Task: estimate the r²SCAN + T-matrix and Boltzmann transport result for Al_i in cubic BN (q = +1, defect density 1×10²⁰ cm⁻³, RTA at 300 K, without phonon-carrier scattering) (remark: this method missed its lab check on dopants that give free carriers; the defect's scattering is probably a little low).
Answer: phonon frequency (below which 50% of the heat is carried) 8.5 THz and phonon mean free path (below which 50% of the heat is carried) 76 nm

Q: What does rev-vdW-DF2 give for one iridium atom incorporated on the cobalt sublattice of CoAl at 0.2 Å below the Al/Co-terminated (110) face (remark: this method missed its lab check on pure metals)?
A: The substitution energy (Ir taken from solid Ir, Co returned to ferromagnetic solid Co) is -0.92 eV and the segregation energy (from the like site 4.1 Å deep, negative if this site is favored) is -0.35 eV.

Task: estimate the harmonic transition-state theory on optB88-vdW//rev-vdW-DF2 result for scission of surface-bound AlH(CH3)Cl into surface-bound AlHCl and CH3 on the Al/Ru termination of RuAl(110) (remark: the same calculation in rev-vdW-DF2 missed its lab check on barriers; only an estimate, as no saddle converged).
Answer: log10 of the forward rate constant in s⁻¹ (200 °C) 8.9, log10 of the forward rate constant in s⁻¹ (300 °C) 9.5, log10 of the forward rate constant in s⁻¹ (400 °C) 9.8, log10 of the backward rate constant in s⁻¹ (300 °C, per site at unit coverages) 9.6 and log10 of the reaction probability per collision from the gas (300 °C) 0.0

Q: What does binary-encounter-Bethe (BEB) theory on G0W0 levels//ωB97X-D3(BJ) give for gaseous Ti(OEt)3 (name: triethoxotitanium) (remark: not checked against measurements)?
A: The electron-impact ionization rate coefficient (Maxwellian electrons, kT = 2 eV) is 7.3e-16 m³/s, the electron-impact ionization rate coefficient (Maxwellian electrons, kT = 3 eV) is 5.5e-15 m³/s, the electron-impact ionization rate coefficient (Maxwellian electrons, kT = 5 eV) is 3.5e-14 m³/s and the electron-impact ionization rate coefficient (Maxwellian electrons, kT = 10 eV) is 1.8e-13 m³/s.

Q: What does DD-PBE0 give for interstitial O in amorphous In-Zn oxide (In:Zn = 2:1) (at a site where it rests at charge 0 as a peroxide ion, with O bonded to In at 2.21 Å, In at 2.37 Å, and O bonded to In at 2.18 Å, In at 2.18 Å, Fermi level at the conduction band minimum, against ½O2) (remark: a learned potential made the glass; not checked against measurements, and a related check on crystals missed; one site in one model; includes a lasting rearrangement of the glass)?
A: The formation energy (charge 0) is 0.64 eV and the formation energy (charge -2) is -1.08 eV.

Task: estimate the HSE06 result for a regular Si-Si bond near the interface of SiO2 on Si0.5Ge0.5(001) strained to Si (1.6 Å into the Si0.5Ge0.5 from interface 1, at a site bonded to 1 Ge + 1 O + 2 Si) (remark: one site in one model).
Answer: shortest distance across the site, Si-Si (charge state +1) 2.69 Å

Task: estimate the HSE06-D3(BJ)//r²SCAN+rVV10 result for the etch step (*N)2(*NH)SiF + HF(g) → (*N)2SiF2···*NH2 (HF adding across the Si-N back bond (to *NH); biaxially strained by +4%) on β-Si3N4(0001) with 6.0 NH2 and 6.0 NH per nm² (1.62 nm² cell) (remark: r2SCAN+rVV10 missed its lab check on barriers; a higher saddle may lie on the way).
Answer: activation barrier (from the adsorbed state) 1.37 eV

Task: estimate the PBE0-D3(BJ)/SMD//B3LYP-D4 result for the aqueous oxidation of the Si-Si bond of SiF-Si at a corner of a ten-atom cage cut from silicon and capped with H, as on a (111) face (a cluster model of silicon) by ClO⁻ (3 further explicit waters, etchant at 1 mol/L, multistep oxidation) (remark: this method missed its lab check; the vibrations don't confirm a saddle).
Answer: Gibbs energy of the first transition state relative to the separated reactants (Si-O forms, 25 °C) 45.7 kJ/mol

Q: What does rev-vdW-DF2 give for an adsorbed H atom on the Si-terminated Mo3Si(110) surface precovered with 11.1 C atoms/nm² (A = 1.35 nm²) (remark: the surface itself rearranges; the layer rearranges into a lower form than its reference; may include a further rebuilding of the surface)?
A: The shortest bond from adsorbate H to surface Si is 1.50 Å.

Task: estimate the harmonic transition-state theory on RPBE//rev-vdW-DF2 result for NbCl5(ads) → NbCl4(ads) + Cl(ads) on NbSi2(10-12) (Si termination, Si precoverage 13.7 nm⁻²) (A = 1.53 nm²) (remark: the layer has a lower arrangement that the search missed; the surface itself rearranges; may be too fast, as any rise to the separated fragments isn't counted).
Answer: log10 of the reaction probability per collision from the gas (300 °C) -2.2

Task: estimate the optB88-vdW//rev-vdW-DF2 result for Ir(CH2CHCH2)2(CH2CHCH)(a) → Ir(CH2CHCH2)2(a) + CH2CHCH(a) on the iridium (100) surface (remark: the same calculation in rev-vdW-DF2 missed its lab check).
Answer: activation barrier from the adsorbed reactant 0.31 eV

Q: What does HISS give for a vacancy of O next to a vacancy of O in HfZrO4 in Pc (on the O site with 2 Hf + 1 Zr neighbours at a mean 2.11 Å and the O site with 2 Hf + 2 Zr neighbours at a mean 2.19 Å, net spin 1 μB at charge +3 and 0 μB at charge +2, in a metastable form at charge +3) (remark: one charge is never the lowest (negative U); the pair isn't bound at some charges; such barriers missed their lab check, and real ones can be far lower)?
A: The Marcus capture barrier (electron capture at charge +3) is 0.37 eV.

Q: What does LAK on r²SCAN geometries give for crystalline ZnTe (F-43m) containing 6.25 Cl_Te impurities per hundred Te sites (1.1×10²¹ cm⁻³) (periodically repeated neutral impurity, at the pure host's r2SCAN+rVV10 lattice constants, SOC not included) (remark: the same calculation in HSE06 missed its lab check)?
A: The computed change in the band gap on doping (between the host-like band edges) is -0.300 eV.

Task: estimate the PBEsol result for Ca at the Σ5 (310)/[001] symmetric tilt GB in body-centred cubic Mo (0.78 nm² per solute atom) (remark: only its sign in r2SCAN was checked against measurements).
Answer: Rice-Wang change in the work of separation per solute atom (negative if embrittling) (solute at its most stable site on either fracture surface) -3.46 eV

Task: estimate the harmonic transition-state theory on optB88-vdW//rev-vdW-DF2 result for the reaction HI* → H* + I* on Ru(0001) precovered with 1.9 (Cp) per nm² (A = 1.59 nm²) (remark: the same calculation in rev-vdW-DF2 missed its lab check on clean surfaces' barriers; any barrier to entering the layer is left out).
Answer: log10 of the reaction probability per collision from the gas (300 °C, if the layer doesn't block it) 0.0

Q: What does rev-vdW-DF2 give for an ordered monolayer of the sulfonic acid C10H5F17O3S (R-SO3H → RSO3* + H*, R = 1H,1H,2H,2H-perfluorodecyl, H* on a surface anion) on bare (100)-oriented MgO surface (packing density 2.84 molecules/nm², 1 per supercell) (remark: this kind of calculation missed its lab check; such changes were mostly too negative)?
A: The change in work function on coating (the step in the vacuum level, with no band bending) is 1.83 eV.